DFT results

At the r²SCAN-D4//PBE0-D3(BJ) level, the gas-phase reaction AlMe2(NMe2) → AlMe(NMe2) + Me (remark: not checked against measurements) shows a bond dissociation enthalpy (BDE) at 298 K of 322.0 kJ mol⁻¹.
At the r²SCAN-D4//PBE0-D3(BJ) level, the gas-phase reaction WOF4(AsH3) → WOF4 + AsH3 (remark: this method missed its lab check) shows a bond dissociation enthalpy (BDE) at 298 K of 31.8 kJ mol⁻¹.
At the PBE0-D3(BJ) level, the gas-phase reaction Si(NMe2)2(OH)2 → Si(NMe2)(OH)2 + NMe2 (remark: not checked against measurements) shows a bond dissociation enthalpy (BDE) at 298 K of 396.1 kJ mol⁻¹ and a reaction entropy at 298 K and 1 bar of 194 J/(mol K).
According to CCSD(T)//PBE0-D3(BJ), the gas-phase reaction PCl2(NCO) → PCl2 + NCO (remark: not checked against measurements) has a bond dissociation enthalpy (BDE) at 298 K of 342.7 kJ mol⁻¹.
At the ωB97M-V//PBE0-D3(BJ) level, the gas-phase reaction ScCp2(NMe2) → ScCp2 + NMe2 (remark: not checked against measurements; unsure, as CCSD(T) disagrees) shows a bond dissociation enthalpy (BDE) at 298 K of 310.9 kJ mol⁻¹, a reaction free energy at 298 K and 1 bar of 246 kJ mol⁻¹, a reaction free energy at 500 K and 1 bar of 204 kJ mol⁻¹ and a reaction free energy at 700 K and 1 bar of 163 kJ mol⁻¹.
According to r²SCAN-D4//PBE0-D3(BJ), the gas-phase reaction HfCl3(NHtBu) → HfCl3 + NHtBu (remark: not checked against measurements) has a bond dissociation enthalpy (BDE) at 298 K of 413.4 kJ mol⁻¹.
At the PBE0-D3(BJ) level, the gas-phase reaction TiCl(NMe2)3 → Ti(NMe2)3 + Cl shows a bond dissociation enthalpy (BDE) at 298 K of 472.7 kJ mol⁻¹ and a reaction entropy at 298 K and 1 bar of 140 J/(mol K).
According to r²SCAN-D4//PBE0-D3(BJ), the gas-phase reaction HfCl4(C2H4) → HfCl4 + C2H4 (remark: not checked against measurements) has a bond dissociation enthalpy (BDE) at 298 K of 15.3 kJ mol⁻¹.
According to CCSD(T)//PBE0-D3(BJ), the gas-phase reaction GeCl4(OH2) → GeCl4 + H2O (remark: not checked against measurements; a ligand is only loosely held) has a bond dissociation enthalpy (BDE) at 298 K of 4.6 kJ mol⁻¹.
According to ωB97M(2)//PBE0-D3(BJ), the gas-phase reaction Zn(NMe2)2 → Zn(NMe2) + NMe2 (remark: not checked against measurements) has a bond dissociation enthalpy (BDE) at 298 K of 299.4 kJ mol⁻¹.
According to CCSD(T)//PBE0-D3(BJ), the gas-phase reaction Hf(CH2tBu)(NMe2)3 → Hf(NMe2)3 + CH2tBu (remark: not checked against measurements) has a bond dissociation enthalpy (BDE) at 298 K of 320.1 kJ mol⁻¹.
At the ωB97M(2)//PBE0-D3(BJ) level, the gas-phase reaction MnCp(C2Me2)(CO)2 → MnCp(CO)2 + butyne (C2Me2: 2-butyne, butyne: 2-butyne) (remark: this method missed its lab check; far from the other functionals; a ground state's spin is unsure) shows a bond dissociation enthalpy (BDE) at 298 K of 226.2 kJ mol⁻¹.
At the r²SCAN-D4//PBE0-D3(BJ) level, the gas-phase reaction Ti(OtBu)4 → Ti(OtBu)3 + OtBu (remark: not checked against measurements) shows a bond dissociation enthalpy (BDE) at 298 K of 414.1 kJ mol⁻¹.
At the ωB97M-V//PBE0-D3(BJ) level, the gas-phase reaction Ru(allyl)2(CO)2 → Ru(allyl)2(CO) + CO (remark: this method missed its lab check) shows a bond dissociation enthalpy (BDE) at 298 K of 149.5 kJ mol⁻¹, a reaction free energy at 298 K and 1 bar of 103 kJ mol⁻¹, a reaction free energy at 500 K and 1 bar of 70 kJ mol⁻¹ and a reaction free energy at 700 K and 1 bar of 37 kJ mol⁻¹.
According to CCSD(T)//PBE0-D3(BJ), the gas-phase reaction Hf(OEt)4 → Hf(OEt)3 + OEt (remark: not checked against measurements) has a bond dissociation enthalpy (BDE) at 298 K of 499.3 kJ mol⁻¹.
According to r²SCAN-D4//PBE0-D3(BJ), the gas-phase reaction Cr(dmap)3 → Cr(dmap)2 + dmap (dmap: 1-dimethylamino-2-propoxo) (remark: not checked against measurements) has a bond dissociation enthalpy (BDE) at 298 K of 274.8 kJ mol⁻¹.
At the ωB97M-V//PBE0-D3(BJ) level, the gas-phase reaction Pt(guan)2 → Pt(guan) + guan (guan: N,N'-diisopropyl-2-dimethylamidoguanidinato) (remark: not checked against measurements) shows a bond dissociation enthalpy (BDE) at 298 K of 455.9 kJ mol⁻¹, a reaction free energy at 298 K and 1 bar of 380 kJ mol⁻¹, a reaction free energy at 500 K and 1 bar of 329 kJ mol⁻¹ and a reaction free energy at 700 K and 1 bar of 279 kJ mol⁻¹.
At the r²SCAN-D4//PBE0-D3(BJ) level, the gas-phase reaction IrI4 → IrI3 + I (remark: not checked against measurements; a ground state's spin is unsure) shows a bond dissociation enthalpy (BDE) at 298 K of 169.6 kJ mol⁻¹.
According to PBE0-D3(BJ), the gas-phase reaction BCl2(NCO) → BCl2 + NCO (remark: not checked against measurements) has a bond dissociation enthalpy (BDE) at 298 K of 546.7 kJ mol⁻¹ and a reaction entropy at 298 K and 1 bar of 163 J/(mol K).
According to PBE0-D3(BJ), the gas-phase reaction Ga(MeCp) → Ga + MeCp (remark: not checked against measurements) has a bond dissociation enthalpy (BDE) at 298 K of 335.7 kJ mol⁻¹ and a reaction entropy at 298 K and 1 bar of 139 J/(mol K).
According to CCSD(T)//PBE0-D3(BJ), the gas-phase reaction GeF4(OMe2) → GeF4 + Me2O (remark: not checked against measurements) has a bond dissociation enthalpy (BDE) at 298 K of 43.1 kJ mol⁻¹.
At the PBE0-D3(BJ) level, the gas-phase reaction ReO3(NEtMe) → ReO3 + NEtMe (remark: not checked against measurements) shows a bond dissociation enthalpy (BDE) at 298 K of 349.3 kJ mol⁻¹ and a reaction entropy at 298 K and 1 bar of 187 J/(mol K).
At the ωB97M(2)//PBE0-D3(BJ) level, the gas-phase reaction SiH3(iPr) → SiH3 + iPr shows a bond dissociation enthalpy (BDE) at 298 K of 345.9 kJ mol⁻¹.
At the r²SCAN-D4//PBE0-D3(BJ) level, the gas-phase reaction SnBr2 → SnBr + Br (remark: spin-orbit coupling is treated only roughly) shows a bond dissociation enthalpy (BDE) at 298 K of 328.3 kJ mol⁻¹.
At the ωB97M-V//PBE0-D3(BJ) level, the gas-phase reaction HfFCl3 → HfFCl2 + Cl (remark: not checked against measurements) shows a bond dissociation enthalpy (BDE) at 298 K of 506.3 kJ mol⁻¹, a reaction free energy at 298 K and 1 bar of 464 kJ mol⁻¹, a reaction free energy at 500 K and 1 bar of 435 kJ mol⁻¹ and a reaction free energy at 700 K and 1 bar of 407 kJ mol⁻¹.
According to PBE0-D3(BJ), the gas-phase reaction GeH3(NH2) → GeH3 + NH2 (remark: not checked against measurements) has a bond dissociation enthalpy (BDE) at 298 K of 339.1 kJ mol⁻¹ and a reaction entropy at 298 K and 1 bar of 149 J/(mol K).
At the PBE0-D3(BJ) level, the gas-phase reaction Sr(NEt2)2 → Sr(NEt2) + NEt2 (remark: not checked against measurements) shows a bond dissociation enthalpy (BDE) at 298 K of 249.5 kJ mol⁻¹ and a reaction entropy at 298 K and 1 bar of 166 J/(mol K).
According to ωB97M(2)//PBE0-D3(BJ), the gas-phase reaction GeMe2(OMe)2 → GeMe2(OMe) + OMe (remark: not checked against measurements) has a bond dissociation enthalpy (BDE) at 298 K of 400.8 kJ mol⁻¹.
At the PBE0-D3(BJ) level, the gas-phase reaction ZnEt2(OH2) → ZnEt2 + H2O (remark: not checked against measurements) shows a bond dissociation enthalpy (BDE) at 298 K of 19.6 kJ mol⁻¹ and a reaction entropy at 298 K and 1 bar of 135 J/(mol K).
According to ωB97M-V//PBE0-D3(BJ), the gas-phase reaction PCl → P + Cl (remark: unsure, as CCSD(T) disagrees) has a bond dissociation enthalpy (BDE) at 298 K of 335.5 kJ mol⁻¹, a reaction free energy at 298 K and 1 bar of 308 kJ mol⁻¹, a reaction free energy at 500 K and 1 bar of 289 kJ mol⁻¹ and a reaction free energy at 700 K and 1 bar of 270 kJ mol⁻¹.
At the ωB97M(2)//PBE0-D3(BJ) level, the gas-phase reaction Si(OMe)3(OSiH3) → Si(OMe)2(OSiH3) + OMe (remark: not checked against measurements) shows a bond dissociation enthalpy (BDE) at 298 K of 520.0 kJ mol⁻¹.
At the CCSD(T)//PBE0-D3(BJ) level, the gas-phase reaction InMe(NMe2)2 → In(NMe2)2 + Me (remark: not checked against measurements; the program warned about an electronic state) shows a bond dissociation enthalpy (BDE) at 298 K of 261.9 kJ mol⁻¹.